Computed values

## Ni3V13 (space group P4/mmm), neutral vacant Ni site (site 2 of 3), periodic cell with 32 atoms
GGA-PBE results
DOS within ~0.4 eV of EF: 1.222 states/eV per atom

## germanium nitride (space group P31c), neutral vacant Ge site (site 1 of 2), periodic cell with 28 atoms
HSE results
calculated widest gap in the density of states around EF: 0.698 eV
calculated ε(lowest unoccupied) − ε(highest occupied): 0.000 eV
total spin magnetic moment of the cell: 4 Bohr magnetons
largest atomic spin magnetic moment: 0.784 Bohr magnetons

## Cs3RbPt2Cl12 (space group P-4m2)
GGA-PBE results
total (electronic + ionic) dielectric constant: 6.5

## Zr2Sn2S5Se3 (space group Pm)
PET-OMAD-S+D3(BJ) (machine-learned potential) results
bulk modulus B: 44 GPa

## Al4C5HfZr (space group Cm), Ge replacing Al (site 2 of 4), 1 in every 12 substituted
PET-OMat-S (machine-learned potential) results
substitutional energy: 0.69 eV

## palladosilicide (palladium silicide), (10-10) surface, 11.2-Å-thick slab
GGA-PBEsol results
DOS within ~0.2 eV of EF: 0.259 states/eV per atom

## molybdenum mononitride, (11-20) thin film, ~7 Å thick
GGA-PBE results
vacuum work function: 4.31 eV

## scheelite strontium tungstate (space group I4_1/a), neutral vacant W site, periodic cell with 24 atoms
GGA-PBEsol results
average outward movement of the atoms coordinating the defect site: -0.497 Å
maximum host-atom displacement Δr_max: 0.546 Å